DFT results

We ran HSE06 hybrid DFT on C adsorbed on free-standing single-layer 2H-MoTe2 (remark: the same atoms are lower as another defect; such values missed their lab check) and found that its E(2+/+) - E_VBM is -0.12 eV, its E_CBM - E(2+/+) is 1.69 eV, its ε(+2/+1) − E_vac is -5.34 eV, its E(+/0) - E_VBM is 0.55 eV, its E_CBM - E(+/0) is 1.02 eV and its ε(+1/0) − E_vac is -4.67 eV.

We ran r2SCAN meta-GGA on an extra Ru atom in phosphosilicate glass with one P to eight Si (defect charge +1, EF at mid-gap, mean over cells (lowest-energy site in each)) (remark: not checked against measurements; the glass is a bond-switching model) and found that its solution energy with respect to elemental bulk Ru is 4.29 eV and its insertion energy relative to an isolated Ru atom is -1.98 eV.

When the elementary step AlH(CH3)Br* → AlHBr* + CH3* on Al-terminated γ-phase TiAl(110) is calculated with harmonic transition-state theory on optB88-vdW//rev-vdW-DF2 (remark: the same calculation in rev-vdW-DF2 missed its lab check on barriers), the log10 kf(200 °C) in s⁻¹ is 8.0, the log10 kf(300 °C) in s⁻¹ is 8.8, the log10 kf(400 °C) in s⁻¹ is 9.3, the base-10 logarithm of the per-site reverse rate constant in s⁻¹ at 300 °C and unit coverages is 11.4 and the common logarithm of the reaction probability per molecule striking the surface from the gas at 300 °C is 0.0.

When t-phase ZrO2 (space group P42/nmc) with 6.25 cation% In and 6.25 cation% Nb (0 GPa, Zr28In2Nb2O64 quasirandom supercell, single configuration) is calculated with r2SCAN+rVV10, the average transverse effective charge Z*T of In is 3.67 e, the average transverse effective charge Z*T of Zr is 5.45 e, the average transverse effective charge Z*T of Nb is 6.21 e and the average transverse effective charge Z*T of O is -2.69 e.